First-principles data

compound	functional	distance to the nearest Ru atom (at the easiest hop's saddle) [Å]	height above the clean surface's outermost atom (at the easiest hop's saddle) [Å]	Bader charge (at the easiest hop's saddle) [e]	magnitude of its Hirshfeld spin moment (at the easiest hop's saddle) [μB]
isolated Pt adatom on Ru(0001) under 1.5% biaxial compressive strain	r2SCAN+rVV10	2.48	2.05	-0.38	0.00